We ran optB88-vdW//r²SCAN+rVV10 on the reaction ZnEt2 → ZnEt* + Et* (ZnEt2 = diethylzinc) at a full inhibitor layer of aniline (bound by aniline → C6H6N* + ½ H2; 4.5 per nm²), less one molecule per cell, on pristine (100) surface of TiN (1.78 nm² cell) (remark: not checked against measurements; its electronic state is in doubt) and found that its activation barrier (from the adsorbed state) is 0.70 eV.

When the reaction HfI4 → HfI3* + I* at a full inhibitor layer of bis(dimethylamino)dimethylsilane (bound by SiMe2(NMe2)2 → SiC4H12N* + C2H6N*; 1.3 per nm²) on bare W(110) (1.48 nm² cell, gas at 10 Pa) is calculated with transition-state theory on optB88-vdW//r²SCAN+rVV10 (remark: not checked against measurements; from a constrained structure, not a true saddle; the inhibitors move aside, over an unknown barrier; the rate leaves out the wait in a deeper state, so may be far too fast; the top may be a constrained point on the way into the layer; with estimated vibrations), the log10 of the rate constant of the reaction from the adsorbed state in s⁻¹ (250 °C) is -1.8.